PbSr2Se3 (No. 164) by MS0 => cell volume per atom 30.7 Å³/atom
double perovskite InAgCs2F6 by PBEsol => cell volume per atom 18.3 Å³/atom
NiRu2Mo (No. 187), at 1.5 gigapascals by PBEsol => cell volume per atom 13.2 Å³/atom
ScIn2AlN4 (R-3m), +1.2% biaxial strain in the (0001) plane by PBEsol => cell volume per atom 11.3 Å³/atom